Computed values

amorphous InGaZnO$_{4}$ (a-InGaZnO$_{4}$), O atom (bonded to 2 In and 1 Zn; 3.76 Å from the defect) at an O vacancy (charge +2; the missing O was bonded to 1 In, 1 Ga and 1 Zn; nearest metals Zn at 2.3 Å, In at 2.6 Å, Ga at 2.7 Å, Zn at 3.2 Å and In at 3.4 Å) | LAK on r²SCAN geometries (remark: such values missed their lab check; a learned potential made the glass) | nuclear quadrupole coupling constant C_Q of ¹⁷O 4.96 MHz